DFT results

When rutile TiO2 with 2 Ga for Ti and 1 O vacancy in 8 formula units (lowest arrangement found, (110) film clamped to the lattice of MoO2, space group P1) is calculated with PBEsol (remark: not checked against measurements; for one orientation of the dopants; the film keeps a shear from its dopants' order), the in-plane epitaxial strain applied through basal lattice constant a (positive for tension) is 5.48 % and the c-parameter misfit strain imposed on the film plane (+ tensile, − compressive) is -6.56 %.